Task: estimate the HSE06 hybrid DFT result for Tl2BaNbBr8 (space group P2/m).
Answer: calculated smallest valence-to-conduction band separation at the same k-point 1.73 eV

Task: estimate the HSE06 hybrid DFT result for RbLiOsO$_{4}$ (space group I-4).
Answer: calculated smallest valence-to-conduction band separation at the same k-point 2.58 eV, bandgap calculated with spin–orbit coupling (SOC) 2.42 eV and calculated minimum vertical band gap in the presence of SOC 2.45 eV

Task: estimate the r2SCAN meta-GGA result for Sr$_{3}$RuN$_{3}$ (space group Cmcm).
Answer: calculated smallest valence-to-conduction band separation at the same k-point 0.19 eV

Task: estimate the HSE06 hybrid DFT result for C$_{28}$H$_{16}$Br$_{4}$N$_{4}$ (space group P-1).
Answer: calculated smallest valence-to-conduction band separation at the same k-point 2.77 eV and bandgap calculated with spin–orbit coupling (SOC) 2.63 eV